First-principles data

* near-interfacial H_i defect in an a-SiO2/a-InGaZnO4 stack, amorphous InGaZnO4 layer, 1.9 Å away from interface 2, bonded to 1 oxygen when the charge is +1 and to 1 zinc when it is -1: HSE (remark: one site in one model; the H stays a proton, with its electrons on the stack's own atoms; this method missed its lab check) Fermi contact coupling of 115In at the atom carrying the most spin, charge state 0 4681.2 MHz
* an O vacancy with added 2 H near the interface of amorphous HfO2 on amorphous InGa3Zn2O8, 2.5 Å into the amorphous InGa3Zn2O8 from interface 1: HSE (remark: one site in one model; this method missed its lab check) Fermi contact coupling of 115In at the atom carrying the most spin, charge state +1 6901.1 MHz
* O-deficient site (V_O) with 2 H added, close to the a-Al2O3/a-InGaZn4O7 interface, at a depth of 0.2 Å in amorphous InGaZn4O7 from interface 2: HSE (remark: one site in one model; this method missed its lab check) Fermi contact coupling of 115In at the atom carrying the most spin, charge state +1 4951.7 MHz
* O-deficient site (V_O) with 2 H added, close to the a-HfO2/a-InGaZn4O7 interface, at a depth of 0.9 Å in amorphous InGaZn4O7 from interface 2: HSE (remark: one site in one model; this method missed its lab check) Fermi contact coupling of 115In at the atom carrying the most spin, charge state +1 3305.3 MHz
* vacant O site with hydrogen introduced, located close to where amorphous Al2O3 meets the (001) face of bixbyite In2O3, depth into In2O3 (bixbyite) from interface 1: 7.3 Å: HSE (remark: one site in one model; the passivant doesn't stay bonded at the defect; this method missed its lab check) Fermi contact coupling of 115In at the atom carrying the most spin, charge state +2 2802.7 MHz
* As vacancy near the interface of Al2O3 on cation-terminated In0.5Ga0.5As(001), in the In0.5Ga0.5As slab, 1.9 Å away from its lower cation-terminated (001) boundary with Al2O3 (interface no. 2), bonded neighbours 2 Ga and 2 In: HSE (remark: one site in one model; the defect moves or rebonds away from this site; this method missed its lab check) Fermi contact coupling of 115In at the atom carrying the most spin, charge state +2 3483.3 MHz
* an O vacancy with added 2 H near the interface of amorphous HfO2 on amorphous In2O3, 0.6 Å into the amorphous In2O3 from interface 1: HSE (remark: one site in one model; the passivant doesn't stay bonded at the defect; this method missed its lab check) Fermi contact coupling of 115In at the atom carrying the most spin, charge state +3 2078.5 MHz
* O vacancy near the amorphous Al2O3/amorphous In3GaZn2O8 interface, distance to interface 1 = 2.0 Å, in a-Al2O3, nearest neighbors 2 × Al, 1 × In: HSE (remark: one site in one model; this method missed its lab check) Fermi contact coupling of 115In at the atom carrying the most spin, charge state +1 9551.5 MHz
* undercoordinated In with one dangling bond, two bonds to P and one to O near the interface of Al2O3-capped, In-terminated InP(001), 0.4 Å inside InP from interface 1, the cation-terminated top InP (001) surface capped by Al2O3: HSE (remark: one site in one model; this method missed its lab check) Fermi contact coupling of 115In at the atom carrying the most spin, charge state 0 5684.7 MHz